Simulation summary

We ran PBEsol, on the structure from r2SCAN on K2Cu2CdC6N6 [C2/m, no. 12] and found that its ε∞ (PBEsol) is 2.82.

We ran PBEsol, on the structure from r2SCAN+U on CoCaCs2O4 [P21/m, no. 11] and found that its ε∞ (PBEsol) is 4.45.

When BaTe2 [I4/mcm] is calculated with PBEsol, on the structure from r2SCAN+rVV10, the ε∞ (PBEsol) is 8.93.

When CuCsO [Cmcm, no. 63] is calculated with PBEsol, on the structure from HSE06, the ε∞ (PBEsol) is 3.85.

We ran PBEsol, on the structure from r2SCAN+rVV10 on AgSbP2S6 [P-31c, no. 163] and found that its ε∞ (PBEsol) is 8.36.